According to PET-OMAD-S (machine-learned potential), cubic BiAuBa2 (Fm-3m) has a bulk modulus of 33 GPa.
At the r²SCAN level, orthorhombic Al3InP3As (Amm2) shows a volume of 22.3 Å³ per atom.